Calculated properties

optB88-vdW//rev-vdW-DF2 predicts that the reaction CCCCC* → CCCC* + C* on Ir(111) (remark: the same calculation in rev-vdW-DF2 missed its lab check) has an activation barrier relative to the adsorbed reactant of 1.48 eV. r²SCAN+rVV10 gives a free-standing (001)-cut membrane of rutile-structured TiO2 (P42/mnm) comprising 10 cationic layers (2×2 cell, with 2 × (O replaced by 2 F) on each face per 84 Å² cell) (remark: the same calculation in HSE06 missed its lab check; the k-mesh can miss a band edge) a mean bulk-based ionization potential (IP) of the top and bottom surfaces of 7.59 eV. RPBE ΔSCF on r²SCAN+rVV10 geometries gives a surface Co atom (bonded to H and 9 Co; level with the adsorbate-free surface's top heavy atom; one of 2 alike) beside reacted SiH4 (split into SiH3 (on Co) and H (on Co)) on bare Co(0001) (coverage 1.19 per nm²) (remark: its lab check passed, but had no case like this; other products may be lower; about the mean of a spin-split line) a Co 2p3/2 CLS relative to the substrate component of -0.14 eV. optB88-vdW//rev-vdW-DF2 predicts that Ta(N(CH3)2)5 adsorbed on Al-terminated Al3Ta(110) (remark: the same calculation in rev-vdW-DF2 missed its lab check) has an adsorption energy (negative values indicate binding) of -1.06 eV and a formation energy (reference phases: Ta(s), CH4(g), NH3(g), H2(g)) of 6.97 eV. scalar-relativistic Hartree-Fock predicts that a neutral Be atom interacting with a neutral Sb atom in vacuum (lowest potential curve found, separated-atom asymptote set to zero) (remark: not checked against measurements) has a two-body interaction energy at 1.5 Å separation of 8.029 eV, a two-body interaction energy at 1.6 Å separation of 5.376 eV, a two-body interaction energy at 1.8 Å separation of 2.183 eV, a two-body interaction energy at 2 Å separation of 0.338 eV and a two-body interaction energy at 2.2 Å separation of -0.418 eV. r²SCAN+rVV10 predicts that H2 adsorbed on surface product of Ru(CpEt)2 + O-H* → O-Ru(CpEt)* + HCpEt on a-Al2O3 with 7.2 OH sites per square nanometer (supercell area of 1.11 nm²) (remark: not checked against measurements; one patch of a glass that a learned potential made; the adsorbed molecule has a nearly broken bond; the slab has a lower form) has an energy change on adsorption of the intact molecule (negative if bound) of -0.22 eV. r²SCAN+rVV10 predicts that the reaction AsH3(g) + H* → AsH2* + H2(g) (exchange with a surface group; the two bonds swap partners) at a surface Si atom on H/Si(111) (simulation cell of area 1.15 nm²) (remark: its k-points omit Γ, so the gap may be too wide) has an E_LUMO of the reacted slab vs. vacuum (any gas-phase product removed) of -3.75 eV. transition-state theory on r²SCAN+rVV10 gives H2 adsorbed on a full inhibitor layer of benzenethiol (bound by PhSH → C6H5* + S* + ½ H2; 2.0 per nm²) on bare Mo(110) (1.54 nm² cell, gas at 10 Pa) (remark: this method missed its lab check on layers' densities and losses) a log10 of the equilibrium fractional coverage by the intact molecule at 250 °C, ignoring reactions of -7.6. r²SCAN-D4/SMD//B3LYP-D4 with 12 explicit outer waters gives the aqueous ligand substitution [WOCl(OH)2(H2O)2] + H⁺ + Cl⁻ → [WOCl2(OH)(H2O)2] + H2O (remark: not checked against measurements, and ωB97M-V/SMD's mean absolute error on binding constants is 1.8 log units) a log10 equilibrium constant (25 °C) of 0.3. HSE06 (partly with r²SCAN force constants) + T-matrix and Boltzmann transport predicts that a Ga dopant on an Al site (Ga_{Al}) in zinc-blende AlAs (neutral charge state) (remark: the same calculation in r2SCAN missed its lab check) has a lattice heat conductivity for 1 × 10¹⁷ defects per cubic centimetre at 300 K of 100 W/(m K), a 300 K lattice thermal conductivity at a defect density of 1E18 cm-3 of 99.1 W/(m K), a kL (300 K, defect conc. 1e19 cm⁻³) of 91.5 W/(m K), a κph (T = 300 K, N_def = 1 × 10²⁰ cm⁻³) of 59.9 W/(m K) and a lattice thermal conductivity at 300 K for a defect concentration of 1 × 10²¹ cm⁻³ of 25.6 W/(m K). r²SCAN+rVV10 predicts that a free-standing (001) film of 8 cation layers cut from polar orthorhombic (Pca21) Hf0.5Zr0.5O2 (polar axis c, Hf and Zr in alternate planes, 1×2 cell, with 1 × (O²⁻ added on the positive face and O²⁻ taken off on the negative face) per 53 Å² cell) (remark: not checked against measurements) has an average nearest-neighbour bond length in cation plane 1 starting from the polarisation's positive face of 2.039 Å, an average nearest-neighbour bond length in cation plane 2 starting from the polarisation's positive face of 2.134 Å, an average nearest-neighbour bond length in cation plane 3 starting from the polarisation's positive face of 2.148 Å, an average nearest-neighbour bond length in cation plane 4 starting from the polarisation's positive face of 2.140 Å, an average nearest-neighbour bond length in cation plane 5 starting from the polarisation's positive face of 2.140 Å and an average nearest-neighbour bond length in cation plane 6 starting from the polarisation's positive face of 2.140 Å. PBEsol + Boltzmann transport with a constant mean free path gives B12Hf (No. 225) (r²SCAN geometry) (remark: not checked against measurements) an orbital contribution to the transverse MR ratio (3-axis avg., B·λ = 100 T·nm) of 0.28 %, an orbital contribution to the transverse MR ratio (3-axis avg., B·λ = 1000 T·nm) of 12 %, a longitudinal orbital MR (three-axis average, field × mean free path = 100 T nm) of 0.13 % and a longitudinal orbital MR (three-axis average, field × mean free path = 1000 T nm) of 5.2 %. HSE06 on r²SCAN geometries predicts that an O atom (bonded to 4 In; 3.85 Å from the defect) at interstitial H (charge -1; as a hydroxyl; nearest metals In at 2.6 Å, In at 2.6 Å, In at 3.2 Å, Ga at 3.2 Å and In at 3.3 Å) in amorphous In-Ga oxide (In:Ga = 3:1) (remark: such values missed their lab check; a learned potential made the glass; it may ionize in a larger cell; metals trap two of the electrons, and in HSE06 such forms are almost never as stable as charge +1) has an oxygen-17 quadrupolar coupling C_Q of 2.41 MHz. r²SCAN + spin-orbit coupling gives CsCl-type LiPd (No. 221) (r²SCAN geometry) a specific Sharvin conductance, (001) plane of 0.698 ×10¹⁵ S/m², a specific Sharvin conductance, (110) plane of 0.728 ×10¹⁵ S/m² and a specific Sharvin conductance, (111) plane of 0.772 ×10¹⁵ S/m². HSE06 gives Rh on Si's site in beta-Si3N4 (P63/m) (in its lowest form at each charge) (remark: not checked against measurements) a minimum principal component of the elastic dipole tensor, charge state +1, Fermi level at the valence band maximum (positive for expansion) of 4.0 eV, an intermediate principal value of the elastic dipole tensor (positive = expansive) for charge state +1, Fermi level at the VBM of 10.8 eV and a P1 in the +1 charge state for EF = Ev (elastic dipole principal values ordered P1 ≥ P2 ≥ P3, positive for dilatation of the crystal) of 11.3 eV. r²SCAN + spin-orbit coupling + Boltzmann transport with a constant mean free path gives Au3Li (No. 221) (r²SCAN geometry) (remark: the same calculation in r2SCAN missed its lab check; the mean Hall coefficient's sign depends on the scattering that is assumed) an ordinary Hall coefficient R0 in the weak-field limit at 295 K (negative for electron-like carriers) of -0.040 ×10⁻¹⁰ m³/C. PBEsol on r²SCAN geometries predicts that dissolved Na in TiN (Fm-3m) (rich limits set by the pure elements or spontaneous vacancies, ignoring other compounds) (remark: not checked against measurements) has an equilibrium Ea for interstitial diffusion from the ground-state site, Ti-rich of 8.49 eV and an equilibrium Ea for interstitial diffusion from the ground-state site, N-rich of 11.03 eV. a collision-limit estimate on ωB97M(2)//PBE0-D3(BJ) predicts that the gas-phase reaction AuMe3(NH3) → AuMe3 + NH3 (remark: not checked against measurements) has a log10 of the upper limit to the high-pressure-limit rate constant (s⁻¹) at 200 °C of 4.8, a log10 of the upper limit to the high-pressure-limit rate constant (s⁻¹) at 300 °C of 7.0 and a log10 of the upper limit to the high-pressure-limit rate constant (s⁻¹) at 400 °C of 8.5. r²SCAN ΔSCF on r²SCAN+rVV10 geometries predicts that an F atom (bonded to Ti, and to Rh of the surface; one of 3 alike) of intact adsorbed TiF4 on bare Rh(111) (coverage 1.01 per nm²) (remark: its lab check passed, but had no case like this) has a F 1s core-level binding energy relative to EF (calibrated against one experimental peak) of 683.48 eV. r²SCAN ΔSCF gives an O atom (bonded to 5 Ti at 2.05 to 2.23 Å; 0.1 Å from the defect's centre; in the electrode's outer plane) at an N vacancy (in the electrode's outer plane) in a stack of amorphous HfO2 sandwiched between TiN(001) electrodes with 5.2 additional O atoms/nm² (remark: atoms' shifts narrowly missed their lab check; one small model of the interface; the stack has a lower, rebuilt form; atoms move off their sites) a ΔEB(O 1s) relative to the same atom in the defect-free system of 1.11 eV. HSE06 on r²SCAN geometries gives an O atom (bonded to 2 In and 1 Ga at 1.85 to 2.24 Å) in InGaZnO4 in the amorphous phase (pristine, quenched model 2) (remark: such values missed their lab check; a learned potential made the glass) an oxygen-17 quadrupolar coupling C_Q of 5.52 MHz. r2SCAN predicts that h-BN-like AlN with 33.3% Sc substitution on the cation sublattice, layers constrained to be planar (-2% biaxial strain relative to the wurtzite phase's (0001) plane, one Al32Sc16N48 SQS cell) (remark: not checked against measurements) has an a of 3.198 Å and a c lattice parameter of 4.610 Å. ωB97X-D3(BJ) gives gaseous GaMe2(tBu)⁺ (doublet, cation of: (tert-butyl)dimethylgallium) a min. Ga-C distance (centre to ligand) of 1.929 Å, a longest Ga(center)–C(ligand) distance of 2.306 Å, a min ∠C-Ga-C of 106 deg and a widest angle at gallium between two Ga–C bonds of 148 deg. PBEsol predicts that C_O in a-Al2O3 between ruthenium electrodes with (0001) surfaces (site coordinated to 2 Al and 1 Ru, 1.3 Å from the electrode's surface plane at interface 1, 10.5×10¹³ cm⁻²) (remark: one site in one model; the defect moves or rebonds away from this site) has a Bader electrons gained by the electrode from the defect of 0.37 and a carbon Bader charge of -1.05 e. HSE06 predicts that CRe2 (No. 194) (remark: not checked against measurements) has an a-axis ρ₀λ figure of merit in the constant-mean-free-path approximation of 16.4 ×10⁻¹⁶ Ω m², a (ρ₀λ)_c, constant mean free path of 6.84 ×10⁻¹⁶ Ω m² and a directionally averaged resistivity–mean free path product, constant-λ approximation of 11.2 ×10⁻¹⁶ Ω m². PBEsol gives a 5-atom Co cluster on bare θ-TaN(0001), ending in Ta (lowest form found, unreacted with the surface) (remark: the same calculation in r2SCAN+rVV10 missed its lab check) a −E_form per atom of the adsorbed cluster, relative to isolated adatoms (positive = stable) of 0.03 eV, a ΔE for detaching one adatom to infinite separation on the surface of 0.14 eV, an E/atom above the bulk metal of 0.12 eV, an E_bind per atom, free-atom reference (positive = stable) of 5.70 eV and a fragmentation energy into adsorbed clusters of 3 and 2 atoms of 0.22 eV. rev-vdW-DF2 predicts that the P adatom on W(110) (phosphorus in the energetically favored site, area density 1.8 nm⁻²) has a P z-coordinate relative to the top atoms of the clean slab (positive towards vacuum) of 1.73 Å, a distance between P and the closest W atom of 2.40 Å and a QTAIM charge of P of -0.71 e. r2SCAN predicts that a Cu dopant on a Nb site (Cu_{Nb}) in CNb (No. 225) has a partial charge on copper from Bader analysis of 0.66 e, a Cu site moment, m(Cu) of 0.0 μB, a relaxation volume of -0.8 Å^3 and a minimum Cu-C distance of 2.10 Å. RPBE on r²SCAN geometries predicts that a neutral Nb vacancy in Nb4N3 (I4/mmm) (rich limits set by the pure elements or spontaneous vacancies, ignoring other compounds) (remark: not checked against measurements) has a formation energy in the Nb-rich limit of 1.37 eV and a formation energy in the N-rich limit of 0.00 eV. r²SCAN+rVV10 predicts that the etch step (*Ge)3GeH + HCl(g) → (*Ge)2GeHCl + *GeH (HCl breaking the Ge-Ge back bond) on H-Ge(111) surface with each top Ge atom singly terminated (in-plane cell area of 1.25 nm²) (remark: this method missed its lab check on barriers) has a barrier height ΔE‡ above the adsorbed pre-reaction complex of 1.76 eV, an energy of the transition state with respect to the infinitely separated reactants of 1.62 eV, a backward activation energy Ea,b of 1.27 eV and an overall barrier height (largest energy of any state relative to any preceding state) of 1.76 eV. r²SCAN+rVV10//rev-vdW-DF2 predicts that MoOCl4 on Si-terminated tetragonal MoSi2(112) with 16.9 preadsorbed Si atoms/nm² (A = 1.24 nm²) (remark: the same calculation in rev-vdW-DF2 missed its lab check on clean surfaces; the surface itself rearranges; the layer rearranges into a lower form than its reference; the layer has a lower arrangement that the search missed) has an adsorption energy (negative values indicate binding) of -3.10 eV. HSE06 on r²SCAN geometries gives an O atom (bonded to 2 In and 2 Ga at 1.84 to 2.41 Å) in In-Ga-Zn oxide (amorphous, 4:2:3 metal atomic ratio) (pristine, quenched model 6) (remark: such values missed their lab check; a learned potential made the glass) an oxygen-17 quadrupolar coupling C_Q of 2.57 MHz.